* Cu (space group Fm-3m), vanadium on a lattice site, 108-site supercell: DFT-r2SCAN atomic magnetic moment of vanadium 2.05 Bohr magnetons
* C2 Si1 Ti3 (space group P63/mmc), vanadium interstitial migration: PBEsol on r²SCAN geometries local magnetic moment on V in the transition state 0 Bohr magnetons
* Al1 C1 Ta2 (space group P63/mmc), vanadium replacing Al: RPBE on r²SCAN geometries atomic magnetic moment of vanadium 0 Bohr magnetons